* 4H-SiC, complex formed by Mg on the Si site and a missing Si atom, 4H polytype, charge +1, spin 3/2, on the quasi-cubic site of Si and the quasi-cubic site of Si, about C1 symmetry, nucleus: C with 4 Si at 1.88 to 1.90 Å, 2.94 Å from the atom with the most spin: r2SCAN on HSE06 geometries (remark: a state with opposed spins is lower; the ground state is unsure; in a test radical the isotropic part was over 25% off the all-electron value) isotropic ¹³C hyperfine coupling a 11.1 MHz, axial ¹³C hyperfine coupling b (A∥ = a + 2b) 2.99 MHz